Simulation summary

We ran PBE0-D3(BJ) on gaseous TeH(NiPr2) and found that its d(Te-H), centre to ligand is 1.678 Å, its d(Te-N), centre to ligand is 2.009 Å, its partial charge on the central Te from IAO population analysis is 0.32 e and its Bader charge of the central Te atom is 0.68 e.
We ran ωB97X-D3(BJ) on gaseous TeH(SiH3)⁻ (doublet, anion of: hydrido(silyl)tellurium) and found that its distance from the tellurium centre to a ligand hydrogen atom is 1.653 Å, its distance between Te and Si is 2.934 Å and its H–Te–Si angle is 90 deg.
We ran PBE0-D3(BJ) on gaseous TeH(NHMe) and found that its d(Te-H), centre to ligand is 1.677 Å, its d(Te-N), centre to ligand is 2.013 Å, its partial charge on the central Te from IAO population analysis is 0.32 e and its Bader charge of the central Te atom is 0.66 e.
We ran ωB97X-D3(BJ) on gaseous TeH(tBu)⁺ (doublet, cation of: (tert-butyl)hydridotellurium) and found that its distance from the tellurium centre to a ligand hydrogen atom is 1.658 Å, its distance from the tellurium centre to a ligand carbon atom is 2.166 Å and its C–Te–H angle is 95 deg.
We ran PBE0-D3(BJ) on gaseous TeH(OSiMe3) and found that its d(Te-H), centre to ligand is 1.666 Å, its d(Te-O), centre to ligand is 1.950 Å, its partial charge on the central Te from IAO population analysis is 0.47 e and its Bader charge of the central Te atom is 0.80 e.